GFN1-xTB (tight binding) gives monoclinic ordered Ge0.875Si0.125 [C2/m] (under biaxial strain of +1% in the (001) plane) a ΔE vs. the undeformed cell of 1.968 meV/atom and a half-trace of the in-plane stress tensor (compression negative) of 1.247 GPa.

DFT (LDA) predicts that trigonal ordered Mg0.25Cd0.75O [P3m1] (-1% [0001] uniaxial strain) has a ΔE vs. the undeformed cell of 0.338 meV/atom and a uniaxial stress σ (positive in tension) of -0.688 GPa.

DFT-PBE gives CoB [Pnma] (+2.4% uniaxial strain along [010], other dimensions held) a ΔE vs. the undeformed cell of 6.011 meV/atom and a uniaxial stress σ (positive in tension) of 10.92 GPa.

DFT-PBE gives orthorhombic Zr2Nb3CN4 [Immm] (under biaxial strain of -1% in the (001) plane) a ΔE vs. the undeformed cell of 3.636 meV/atom and a half-trace of the in-plane stress tensor (compression negative) of -4.928 GPa.

MACE-MPA-0 (machine-learned potential) predicts that zinc-blende mercuric telluride (-1.6% [110] uniaxial strain) has a ΔE vs. the undeformed cell of 1.208 meV/atom and a uniaxial stress σ (positive in tension) of -0.650 GPa.

MACE-MPA-0 (machine-learned potential) gives tetragonal SmCo2Ge2 [I4/mmm] (under biaxial strain of -0.8% in the (001) plane) a ΔE vs. the undeformed cell of 1.070 meV/atom and a half-trace of the in-plane stress tensor (compression negative) of -1.310 GPa.

PET-OMat-S (machine-learned potential) predicts that orthorhombic CoAg3 [Pmm2] (-3% [100] uniaxial strain) has a ΔE vs. the undeformed cell of 6.248 meV/atom and a uniaxial stress σ (positive in tension) of -4.356 GPa.

SevenNet-0 (machine-learned potential) gives EuTiO3 [Pm-3m] (-2.4% biaxial strain in the (110) plane) a ΔE vs. the undeformed cell of 15.23 meV/atom and a half-trace of the in-plane stress tensor (compression negative) of -8.627 GPa.

PET-OMAD-S+D3(BJ) (machine-learned potential) predicts that hexagonal ordered W0.5Mo0.5S2 [P-6m2] (+4.5% (0001) biaxial strain, out-of-plane dimension fixed) has a ΔE vs. the undeformed cell of 60.53 meV/atom and a half-trace of the in-plane stress tensor (compression negative) of 12.00 GPa.

r2SCAN+SOC gives a two-dimensional (2D) nanosheet of lead selenite (+1.5% equibiaxial in-plane strain) a ΔE vs. the undeformed cell of 1.588 meV/atom and a mean in-plane stress (σ_xx + σ_yy)/2 (negative in compression) of 0.418 N/m.

PET-OMat-S (machine-learned potential) predicts that rhombohedral CdMnAsCl [R3m] (under biaxial strain of -2% in the (10-10) plane) (remark: not the ground state) has a ΔE vs. the undeformed cell of 2.367 meV/atom and a half-trace of the in-plane stress tensor (compression negative) of -0.660 GPa.

revTPSS predicts that InAlBi2 [R3m] (+1.6% biaxial strain in the (0001) plane) has a ΔE vs. the undeformed cell of 3.741 meV/atom and a half-trace of the in-plane stress tensor (compression negative) of 1.101 GPa.

MACE-MPA-0 (machine-learned potential) predicts that orthorhombic InGa6Sb7 [Imm2] (-0.75% [010] uniaxial strain) has a ΔE vs. the undeformed cell of 0.352 meV/atom and a uniaxial stress σ (positive in tension) of -0.494 GPa.

PET-MAD-S 1.6+D3(BJ) (machine-learned potential) gives trigonal Tl2Ga2Se3Te [P3m1] (uniaxial strain ∥ [11-20]: +2.4%, transverse dimensions constant) a ΔE vs. the undeformed cell of 3.175 meV/atom and a uniaxial stress σ (positive in tension) of 1.446 GPa.

SevenNet-l3i5 (machine-learned potential) predicts that a sheet of Zr2SSe2Te (-1% biaxial strain in its plane) has a ΔE vs. the undeformed cell of 1.682 meV/atom and a mean in-plane stress (σ_xx + σ_yy)/2 (negative in compression) of -0.652 N/m.

DFT-PBEsol gives orthorhombic Y2Se2HI [Pmm2] (under biaxial strain of +1.5% in the (010) plane) a ΔE vs. the undeformed cell of 2.718 meV/atom and a half-trace of the in-plane stress tensor (compression negative) of 1.303 GPa.